Simulation summary

clean Ir(111) surface, C atom (in C14H17Ru; bonded to H, 2 C and Ru, and to Ir of the surface) of the adsorbed product of the step Ru(EtCp)2 → C14H17Ru* + H* (Ru(EtCp)2 dissociates at a C-H bond of an ethyl's CH3), adsorbed at an areal density of 0.98/nm² by r2SCAN on r2SCAN+rVV10 geometries (remark: the product may have lower forms) => ground-state q_Bader(C) -0.27 e, net Bader charge of the core-ionized carbon atom, core-hole charge included -1.18 e, Bader electron gain ΔN of the adsorbate in response to core ionization (overestimates the transferred charge) 0.65
scission of surface-bound CH3N(CH)NH2 into surface-bound CH3NCH and NH2 on Ru(0001) by r2SCAN+rVV10//rev-vdW-DF2 (remark: the same calculation in rev-vdW-DF2 missed its lab check) => activation energy (E_a) relative to the adsorbed reactant state 0.29 eV
GaAs, phosphorus substituting for gallium, lowest-energy configuration for each charge state by DFT-HSE06 (remark: the same atoms are lower as another defect) => lowest eigenvalue of the elastic dipole tensor in charge state 0 (positive for lattice expansion) -3.2 eV, intermediate eigenvalue of the elastic dipole tensor in charge state 0 (positive for lattice expansion) -3.2 eV, P_1 in the 0 charge state (elastic dipole principal values ordered P_1 ≥ P_2 ≥ P_3, positive for dilatation of the crystal) 4.9 eV
BiRe2O6 (space group No. 15), crystal structure from r²SCAN, cell edges b, c, a in order of increasing length by LAK + Boltzmann transport with a constant mean free path (remark: not checked against measurements) => [ρ(B) − ρ(0)]/ρ(0) (orbital, B ⊥ J, mean of three axes, Bλ = 100 T nm) 1.5 %, [ρ(B) − ρ(0)]/ρ(0) (orbital, B ⊥ J, mean of three axes, Bλ = 1000 T nm) 47 %, orbital contribution to the longitudinal magnetoresistance at Bλ = 100 T nm, averaged over x, y and z 0.68 %, orbital contribution to the longitudinal magnetoresistance at Bλ = 1000 T nm, averaged over x, y and z 16 %
Lu5Pb3 (space group No. 193), at the r2SCAN equilibrium geometry by r2SCAN + Boltzmann transport with a constant relaxation time (remark: this method missed its lab check on Hall coefficients for a constant mean free path) => ordinary Hall coefficient R_0 at 295 K in a weak field parallel to a (negative for electron-like carriers) -18.5 ×10⁻¹⁰ m³/C, R_H (ordinary, B → 0, B ∥ c, T = 295 K, negative if electron-like) 1.48 ×10⁻¹⁰ m³/C, ordinary ⟨R_H⟩ (295 K, B → 0, orientation average) -11.8 ×10⁻¹⁰ m³/C
the gas-phase reaction Ti(NH2)(NMe2)3 → Ti(NH2)(NMe2)2 + NMe2 by a collision-limit estimate on r2SCAN-D4//PBE0-D3(BJ) (remark: not checked against measurements) => upper-bound log10 k(p→∞) at 200 °C, with k in s⁻¹ -15.3, upper-bound log10 k(p→∞) at 300 °C, with k in s⁻¹ -9.2, upper-bound log10 k(p→∞) at 400 °C, with k in s⁻¹ -4.9
reaction Ti(N(CH3)2)2Cl2(g) + 3 SiH2I2(g) → TiSi2(s) + 2 CH3NCH2(g) + SiCl2(g) + 4 H2(g) + 6 I(g) by RPBE//rev-vdW-DF2 (remark: this method missed its lab check, putting depositions too far uphill) => reaction energy (electronic) 13.83 eV, Gibbs reaction energy at 200 °C, all gases at 1 bar each 8.58 eV, Gibbs reaction energy at 300 °C, all gases at 1 bar each 7.58 eV, Gibbs reaction energy at 400 °C, all gases at 1 bar each 6.58 eV
atomic carbon adsorbed on rhodium (111) with CO preadsorbed at 9.9 per nm², lateral cell area: 1.01 nm² by rev-vdW-DF2 (remark: this method missed its lab check on clean surfaces) => E_form using CH4 gas and H2 gas as references 2.15 eV, ΔE_ads relative to the clean surface (positive = weaker adsorption) 0.76 eV
Si(111), with one OH on each top Si atom, recoil ejection of Si(OH) from the surface, 1.15 nm² cell, 0 K, one simulation of a 7.871 eV kick along the outward normal to the whole Si(OH) unit, which is anchored by 3 Si-Si bonds and whose Si sits 2.15 Å below the top atom by r2SCAN molecular dynamics => mag. moment on the Si(OH) (atomic spheres, 8.8 fs) 0.00 μ_B, mag. moment on the Si(OH) (atomic spheres, 19.3 fs) 0.00 μ_B, mag. moment on the Si(OH) (atomic spheres, 31.3 fs) 0.16 μ_B, mag. moment on the Si(OH) (atomic spheres, 47.8 fs) 0.10 μ_B, mag. moment on the Si(OH) (atomic spheres, 67.3 fs) 0.12 μ_B, mag. moment on the Si(OH) (atomic spheres, 88.3 fs) 0.20 μ_B
Ga-doped rutile TiO2 with 2 Ga replacing Ti and 1 O vacancy per 8 formula units, most energetically favorable configuration examined, (101) film epitaxially constrained to the MoO2 lattice, symmetry P1 by DFT (LDA) (remark: not checked against measurements; for one orientation of the dopants) => strain energy with respect to the stress-free structure 89.8 meV per formula unit, mean in-plane stress σ_∥ (tension positive) 10.4 GPa, imposed in-plane lattice strain via the basal cell edge (+ = tensile) 5.82 %, in-plane strain ε_∥ applied via c (> 0 for tension) -6.38 %
Ti(CH3CH(CH3)O)(NH) adsorbate on the (N,Ti)-terminated TiN(100) slab by rev-vdW-DF2 => nearest surface N distance from adsorbate Ti 1.89 Å, shortest bond between an Ti atom of the adsorbate and an Ti atom of the surface 2.83 Å, nearest surface Ti distance from adsorbate O 2.20 Å, nearest surface Ti distance from adsorbate N 2.06 Å, carbon–carbon bond length in the adsorbate 1.52 Å, intra-adsorbate Ti–O bond length 1.95 Å
amorphous Si-O-C network in which 9% of the atoms are C and none are H (model stoichiometry Si42C10O64), reaction Si-O + NH3 → Si-NH2 + H-O of one molecule with one Si-O bond, for one representative 1.61 Å Si–O bond, attacked Si coordinated by 4 O, leaving O by 2 Si, Si–O–Si angle 122° by transition-state theory on r2SCAN+rVV10 (remark: not checked against measurements; the glass is a bond-switching model; no tunnelling or back reaction) => log10 of the attempt frequency in s⁻¹ at 900 °C, including the zero-point energy factor 14.0